Simulation summary

H3PO4-promoted aqueous-phase hydrolysis of the Si-Ge linkage in the Si(OH)3-GeH3 cluster representing SiGe, extra explicit waters: 3, etchant: 1 M, mechanism: associative by B3LYP-D4/C-PCM (remark: this method missed its lab check; ωB97M-V's barriers for Ge and SiGe are far above those from measured etch rates) => Gibbs free energy rise ΔG (25 °C, between the two barrier-defining points of ωB97M-V) 93.2 kJ/mol
wurtzite AlN with Zr on 6.25% of the cation sites and compensating vacancies on 2.08% of the cation sites, (0001) film at -2% biaxial strain, one quasi-random Al44Zr3N48 cell, uniform polarization reversal through the layered hexagonal structure by r2SCAN+rVV10 => mean anion displacement relative to the cations 1.202 Å, effective charge of an anion over its travel -2.94 e
amorphous indium zinc oxide with an atomic In:Zn ratio of 1:3, Zn atom (bonded to 4 O; 3.46 Å from the defect) at interstitial H (charge -1; as H on metal; nearest metals Zn at 1.6 Å, Zn at 1.7 Å, Zn at 2.7 Å, In at 2.9 Å and Zn at 3.2 Å) by r²SCAN (remark: such values missed their lab check; a learned potential made the glass; usually not the lowest form at this charge; includes a lasting rearrangement of the glass) => QCC C_Q for Zn-67 16.4 MHz, electric-field-gradient (EFG) asymmetry η 0.80
gas-phase ion-pair formation e⁻ + V(NtBu)F3 → V(NtBu)F2⁺ + F⁻ + e⁻ by B2GP-PLYP-D3(BJ)//ωB97X-D3(BJ) (remark: not checked against measurements) => 0 K thermochemical threshold energy 10.38 eV
gas-phase abstraction Mo((CH3)3CN)2Cl2 + H → Mo(CH3C(CH2)(CH3)N)((CH3)3CN)Cl2 + H2 by transition-state theory with Eckart tunneling on ωB97M-V//ωB97X-D3(BJ) (remark: not checked against measurements) => base-10 logarithm of the high-pressure-limit probability of reaction per collision at 100 °C -7.8, base-10 logarithm of the high-pressure-limit probability of reaction per collision at 200 °C -6.7, base-10 logarithm of the high-pressure-limit probability of reaction per collision at 300 °C -5.9, base-10 logarithm of the high-pressure-limit probability of reaction per collision at 400 °C -5.3
Ni/Si-terminated NiSi(010) with one Ni atom 0.1 Å below the surface replaced by Ge, shortest axis b, longest axis c, germanium relaxes out of the lattice site by rev-vdW-DF2 (remark: this method missed its lab check on pure metals) => formation energy of substitutional Ge on the Ni site, referenced to solid Ge and ferromagnetic solid Ni 0.54 eV, seg. energy (ref. like site at depth 5.0 Å, negative favors this site) -2.59 eV
GaAs, N_i, charge -1, Cs symmetry, local vibrational mode: the highest of 3 by RPBE at r2SCAN's lattice => vibrational wavenumber in the harmonic approximation using a cell with 64 sites and a single k point 768 cm-1
Hf on B's site in free-standing monolayer h-BN by dielectric-dependent range-separated hybrid r2SCAN (remark: depends on the cell's size; the electrons may not be bound; such values missed their lab check) => acceptor ionization energy (0/−) 7.12 eV, Fermi-level position of the 0/-1 charge-state transition, with the vacuum level as zero -0.72 eV
hydroxylated alpha-phase Al2O3 (0001) with 15.3 × 10¹⁴ bridging OH groups per cm², C atom (in C6H14O3V; bonded to H, O and 2 C; one of 2 alike) of the adsorbed product of the step O-H* + VO(OiPr)3 → O-VO(OiPr)2* + iPrOH, surface concentration Γ = 0.73 nm⁻² by r2SCAN ΔSCF on r2SCAN+rVV10 geometries (remark: not checked against measurements; the product may have lower forms) => core-level C 1s binding-energy shift (relative to C bonded to H, O and 2 C in gaseous VO(OiPr)3) -0.74 eV, initial-state part of the C 1s shift (relative to C bonded to H, O and 2 C in gaseous VO(OiPr)3) -0.03 eV, final-state (screening) part of the C 1s shift (relative to C bonded to H, O and 2 C in gaseous VO(OiPr)3) -0.71 eV
anatase TiO2 (I4_1/amd, No. 141), vanadium-on-Ti substitution, charge -1, spin 1, about C2v symmetry, nucleus: O with 1 V at 1.93 Å and 2 Ti at 1.94 to 1.95 Å, 1.93 Å from the atom with the most spin by HSE06 => smallest-magnitude principal value of the ¹⁷O hyperfine tensor -0.78 MHz, ¹⁷O principal hyperfine coupling constant (middle by magnitude) 3.54 MHz, principal component of A(¹⁷O) with the largest absolute value 6.34 MHz, core-polarisation term of the isotropic ¹⁷O HFCC -1.35 MHz
inward migration of atomic nitrogen at the (110) surface of niobium, 1.6 × 10¹⁴ N atoms/cm², from the preferred adsorption site to the preferred site up to 2.15 Å below the surface by RPBE + harmonic transition-state theory on rescaled rev-vdW-DF2 geometries and vibrations (remark: the same calculation in rev-vdW-DF2 missed its lab check) => log₁₀(k/s⁻¹) at 200 °C -0.3, log₁₀(k/s⁻¹) at 300 °C 2.0, log₁₀(k/s⁻¹) at 400 °C 3.6
organosilicate glass (SiCOH) with CH3/Si = 1 (Si22C22O33H66 model), reaction Si-O + CH3OH → Si-OCH3 + H-O of one molecule with one Si-O bond, transition state for one representative 1.63 Å bond, attacked Si coordinated to 3 O and 1 C, leaving O coordinated to 2 Si at 130° to that bond by r2SCAN+rVV10 (remark: the glass is a bond-switching model) => Bader charge on Si at the site of attack 3.16 e, Bader charge of the leaving oxygen -1.56 e, QTAIM charge of the molecule's O atom -1.31 e, Bader effective charge of the H atom that undergoes transfer 0.64 e